Simulation summary

At the r²SCAN level, CuCs2As (#63) shows a Debye temperature from elastic wave velocities of 114.0 K. At the r²SCAN level, InV5C2 (#71) shows a Debye temperature from elastic wave velocities of 567.6 K. According to GGA-PBEsol, AlTi3N (#63) has a Debye temperature from elastic wave velocities of 669.4 K. At the GGA-PBEsol level, PdPtGe (I-4m2) shows a Debye temperature from elastic wave velocities of 249.1 K. At the HSE06 level, ScYK2Te8 (#89) shows a Debye temperature from elastic wave velocities of 190.0 K. At the r²SCAN level, ZnCa2NSb (#11) shows a Debye temperature from elastic wave velocities of 340.8 K. At the GGA-PBEsol level, Cd4SSe2Te (I-42m) shows a Debye temperature from elastic wave velocities of 183.1 K. At the PET-OMat-S (machine-learned potential) level, Ru12Al2Ga (I4/m) shows a Debye temperature from elastic wave velocities of 403.1 K. According to PET-OMat-S (machine-learned potential), CuAu7Ag2 (#6) has a Debye temperature from elastic wave velocities of 135.2 K. At the r²SCAN level, CoSc2P (#38) shows a Debye temperature from elastic wave velocities of 488.3 K. According to GGA-PBEsol, ZnMo2 (#164) has a Debye temperature from elastic wave velocities of 367.0 K. At the GGA-PBEsol level, NbZrSb (#62) shows a Debye temperature from elastic wave velocities of 348.5 K. At the PET-OMat-S+D3(BJ) (machine-learned potential) level, Ti4Pt4AlInSb2 (I-4) shows a Debye temperature from elastic wave velocities of 308.9 K. According to HSE06, NbTaO5 (#8) has a Debye temperature from elastic wave velocities of 301.1 K. At the r²SCAN level, Ni4YLa3O10 (#6) shows a Debye temperature from elastic wave velocities of 436.3 K. At the GGA-PBEsol level, CuIrZr (#63) shows a Debye temperature from elastic wave velocities of 316.6 K. At the PET-OMat-S (machine-learned potential) level, Al2Ga3P2Sb3 (#8) shows a Debye temperature from elastic wave velocities of 310.8 K. According to PET-MAD-S 1.6 (machine-learned potential), SnCaSe2 (#123) has a Debye temperature from elastic wave velocities of 270.3 K. At the GGA-PBEsol level, SnTi2N (#160) shows a Debye temperature from elastic wave velocities of 480.0 K. According to GGA-PBEsol, SnGeC4Si2 (I-4) has a Debye temperature from elastic wave velocities of 763.9 K. According to GGA-PBEsol, Bi5Ba (#71) (remark: doubtful: it relaxed to a cell whose proportions differ from the given one's by over 8%) has a Debye temperature from elastic wave velocities of 121.2 K. At the PET-OMat-S (machine-learned potential) level, MgCd3Se2Te2 (Cm) shows a Debye temperature from elastic wave velocities of 178.5 K. According to GGA-PBEsol, Hf3PTe3 (#11) has a Debye temperature from elastic wave velocities of 250.7 K. At the GGA-PBEsol level, Ti6CrGa5 (Immm) shows a Debye temperature from elastic wave velocities of 418.5 K. According to MACE-MPA-0 (machine-learned potential), HfZr3P3O (Immm) has a Debye temperature from elastic wave velocities of 383.0 K. According to r²SCAN, Mg2CdS2Se (#8) has a Debye temperature from elastic wave velocities of 267.4 K. According to PET-OMAD-S (machine-learned potential), Ta3Nb5N12 (Pm) has a Debye temperature from elastic wave velocities of 621.5 K. According to HSE06, In8CuCoPd2 (#139) (remark: doubtful) has a Debye temperature from elastic wave velocities of 234.4 K. According to PET-OMAD-S (machine-learned potential), ZnPdAgSi2 (#5) has a Debye temperature from elastic wave velocities of 274.5 K. At the PET-OMat-S (machine-learned potential) level, Co4Hf3Ge2Si2 (#71) shows a Debye temperature from elastic wave velocities of 433.4 K. At the PET-OMAD-S (machine-learned potential) level, Zr2Nb2B3 (#12) shows a Debye temperature from elastic wave velocities of 507.2 K. According to GGA-PBEsol, Zn2Cd3S3Te2 (#119) has a Debye temperature from elastic wave velocities of 218.0 K.